First-principles data

DD-PBE0 on HSE06 geometries gives a pair made of carbon at the oxygen position and germanium at the aluminum position in corundum (Al2O3) (charge 0, spin 1/2, about C1 symmetry, nucleus: Al with 5 O at 1.88 to 2.03 Å and 1 C at 1.91 Å, 1.91 Å from the atom with the most spin) an aluminum-27 nuclear quadrupole coupling eQV_zz/h of -13.5 MHz and a Voronoi spin population of the atom of 0.009 electrons.
DD-RSH-CAM + a hydrogenic model with r2SCAN's band mass predicts that yttrium at the germanium position in ordered GeSe0.75S0.25 (P-1, #2) (ordered alloy, 2i site coordinated by 1 S and 2 Se, mean distance 2.53 Å) (remark: this method missed its lab check) has a (1+/0) donor level above the valence band of 1.40 eV and a (1+/0) donor level below the conduction band of 0.01 eV.
PBEsol on r2SCAN+rVV10 geometries gives a polar o-phase (Pca21) ZrO2 (010) film with 6 layers of metal ions and vacuum on both sides (Ps ∥ c, 2×1 supercell, clean faces, 1 Ge-for-Zr substitution(s) per 54 Å², located in the surface cation layer) (remark: the same calculation in r2SCAN+rVV10 missed its lab check) an E_seg of Ge from mid-film, negative = favorable of -0.465 eV per Ge.
PBE0-D3(BJ)//ωB97X-D3(BJ) gives the gas-phase ion-pair formation e⁻ + ScCl2(NMe2) → ScCl2⁻ + NMe2⁺ (rearranged) + e⁻ (remark: not checked against measurements) a thermodynamic energy threshold E_thr at 0 K of 8.27 eV.
HSE06 predicts that a pair made of germanium at the zirconium position and lanthanum at the zirconium position in monoclinic ZrO2 (charge 0, spin 1/2, about C1 symmetry, nucleus: O with 3 Zr at 2.06 to 2.14 Å, 2.7 Å from the atom with the most spin) (remark: a lower, rearranged state exists) has a PAW-sphere p spin population of the atom of 0.018 electrons.
HSE06 gives a pair made of calcium at the yttrium position and zirconium at the yttrium position in C-type Y2O3 (charge +1, spin 1/2, on the Y site with 6 O at a mean 2.28 Å and the Y site with 6 O at a mean 2.28 Å, about C1 symmetry, nucleus: Ca with 6 O at 2.34 to 2.50 Å, part of the defect, 2.5 Å from the atom with the most spin) (remark: the isotropic part lacks core polarization) a smallest-magnitude principal value of the ⁴³Ca hyperfine tensor of -0.34 MHz, a ⁴³Ca principal hyperfine constant A_2 (middle in magnitude) of 1.19 MHz and a ⁴³Ca principal hyperfine constant A_3 (largest in magnitude) of 1.29 MHz.
r2SCAN ΔSCF on HSE06 geometries gives an O atom (bonded to 1 Si at 1.62 Å and 2 Hf at 2.08 to 2.52 Å; 2.8 Å from the defect's centre; 0.2 Å into the monoclinic HfO2 from the interface) at an O vacancy (charge -1; spin moment 1 μB; 0.6 Å into the amorphous SiO2 from the interface) in a stack of m-HfO2(001) on a-SiO2 (remark: atoms' shifts narrowly missed their lab check; one small model of the interface; the mean of any spin-split line) a ΔE_B(O 1s) relative to the average inside defect-free monoclinic HfO2 of 0.04 eV.
DD-PBE0 gives H interstitial in amorphous Ga2O3 (E_F at CBM, ½H2 as reference state, 180-atom structure no. 8) (remark: a learned potential made the glass; not checked against measurements) a formation energy of the charge -1 defect at its most stable site as an OH group with two electrons trapped alongside of -0.23 eV.